DFT results

At the PBEsol on rescaled r2SCAN geometries level, cleavage through a sheet of interstitial Ni in the (111) plane of Si (Fd-3m) (1.95 Ni per nm² or 1 per 4 primitive cells of the plane, neutral cell, cut between atomic planes 2.36 Å apart) (remark: not checked against measurements; may depend on the slab's thickness; less certain, as the guest may lift the face's reconstruction) shows a relaxed ΔW_sep per Ni atom (bulk-to-surface E_seg, negative if embrittling) of -1.13 eV, a relaxed (W_sep − W_sep,pure)/W_sep,pure of -12.5 % and a relaxed W_sep (total for the two surfaces) of 2.48 J m-2.